BiSbO4 (space group Cmmm, #65) | RPBE+D3 | theoretical bandgap 0.76 eV